First-principles data

1. tetragonal TiTaO4 [I4_1md, no. 109]: PBEsol+U highest polar longitudinal frequency 791 cm-1
2. orthorhombic HoMoB4 [Pbam, no. 55]: r2SCAN meta-GGA highest polar longitudinal frequency 845 cm-1
3. hexagonal RbGe3NbO9 [P-6c2, no. 188]: r2SCAN meta-GGA highest polar longitudinal frequency 926 cm-1
4. triclinic CuSnF6 [P-1, no. 2]: r2SCAN and HSE06 highest polar longitudinal frequency 656 cm-1
5. NaErGeO4 [Pnma]: r2SCAN meta-GGA highest polar longitudinal frequency 861 cm-1
6. cubic barium indium tantalate [Fm-3m, no. 225]: r2SCAN meta-GGA highest polar longitudinal frequency 707 cm-1
7. triclinic K3ReO2(CN)4 [P-1, no. 2]: r2SCAN meta-GGA highest polar longitudinal frequency 2167 cm-1
8. orthorhombic SrTb2S4 [Pnma, no. 62]: r2SCAN meta-GGA highest polar longitudinal frequency 351 cm-1
9. Cu3NbTeSe3 [R3m]: r2SCAN meta-GGA highest polar longitudinal frequency 317 cm-1
10. tetragonal CuMgZnF6 [P4_2nm, no. 102]: r2SCAN and HSE06 highest polar longitudinal frequency 587 cm-1
11. chalcopyrite cadmium tin phosphide [I-42d, no. 122]: r2SCAN and r2SCAN+rVV10 highest polar longitudinal frequency 360 cm-1
12. trigonal CsK2Ho(PO4)2 [P-3m1, no. 164]: r2SCAN meta-GGA highest polar longitudinal frequency 1170 cm-1